Computed values

compound & space group & theory & m$_{e}$* [m_0] \\
\hline
monoclinic RbCuICl$_{6}$ & C2 & r2SCAN+rVV10 & 17.00 \\